Computed values

| compound | case | theory | remark | result |
|---|---|---|---|---|
| hydroxylated monoclinic ZrO2(-111) surface (4.5 bridging OH/nm²) | surface Zr atom (bonded to 7 O and H; 1.2 Å below the adsorbate-free surface's top heavy atom) beside intact adsorbed SiH2(NHtBu)2, at a coverage of 0.75/nm² | HSE06 ΔSCF on r²SCAN+rVV10 geometries | its lab check passed, but had no case like this; a bond of the surface opens; less sure for a transition metal in a compound | binding energy offset of the zirconium 3d5/2 photoemission peak from the substrate's own peak 0.35 eV |
| 4H-SiC(0001), with one OH on each top Si atom | Zr atom (bonded to 4 N, and to O of the surface) of intact adsorbed Zr(NMe2)4, coverage 1.02 per nm² | r²SCAN ΔSCF on r²SCAN+rVV10 geometries | not checked against measurements; an idealized termination; at best metastable, as a reacted form is lower; less sure for a transition metal in a compound | Zr 3d5/2 XPS binding-energy shift relative to Zr bonded to 4 N in gas-phase tetrakis(dimethylamino)zirconium 0.13 eV; initial-state part of the Zr 3d5/2 shift (relative to Zr bonded to 4 N in gaseous Zr(NMe2)4) 1.11 eV; final-state (screening) part of the Zr 3d5/2 shift (relative to Zr bonded to 4 N in gaseous Zr(NMe2)4) -0.98 eV |
| α-cristobalite SiO2(101) with 4.9 F per nm² | Zr atom (in C6H18N3Zr; bonded to 3 N, and to F and O of the surface) of reacted Zr(NMe2)4 (split into C6H18FN3Zr (with F from the slab, on O and Si) and C2H6N (on Si)), coverage 0.61 per nm² | PBEsol ΔSCF on r²SCAN+rVV10 geometries | not checked against measurements; other products may be lower; less sure for a transition metal in a compound | Zr 3d5/2 XPS binding-energy shift relative to Zr bonded to 4 N in gas-phase tetrakis(dimethylamino)zirconium 2.21 eV |
| clean NiSi(010) (Pnma setting, b the shortest axis) | Zr atom (bonded to 3 N and 5 C, and to Si and Ni of the surface) of intact adsorbed ZrCp(NMe2)3, at a coverage of 0.44/nm² | r²SCAN ΔSCF on r²SCAN+rVV10 geometries | not checked against measurements; the thin slab distorts; the surface is metastable, as it has a lower form; partly dissociated, with a bond stretched by over 18%; less sure for a transition metal in a compound | core-level Zr 3d5/2 binding-energy shift (relative to Zr bonded to 3 N and 5 C in gaseous ZrCp(NMe2)3, after adding the adsorbate-free surface's work function) 0.14 eV; initial-state part of the Zr 3d5/2 shift (relative to Zr bonded to 3 N and 5 C in gaseous ZrCp(NMe2)3, after adding the adsorbate-free surface's work function) 2.71 eV; final-state (screening) part of the Zr 3d5/2 shift (relative to Zr bonded to 3 N and 5 C in gaseous ZrCp(NMe2)3, after adding the adsorbate-free surface's work function) -2.57 eV |